Calculated properties

We ran r2SCAN on LaYSbAs (R3m) and found that its energy of formation is -1.63 eV per atom.